At the DFT (r2SCAN) level, FePt2 in I4/mmm shows a magnitude of ms(Fe) with SOC of 3.33 μB, a magnitude of ms(Pt) with SOC of 0.32 μB and a net spin moment μS from a spin-orbit calculation of 3.86 μB per formula unit.
At the DFT (r2SCAN) level, CaBi2RuO6 in C2 shows a magnitude of ms(Ru) with SOC of 1.09 μB.
According to DFT (r2SCAN), ScHfFeCo in F-43m has a magnitude of ms(Fe) with SOC of 1.21 μB and a magnitude of ms(Co) with SOC of 1.15 μB.
According to r2SCAN+U, CuPd2PtO6 in Cmmm has a magnitude of ms(Cu) with SOC of 0.64 μB and a net spin moment μS from a spin-orbit calculation of 0.87 μB per formula unit.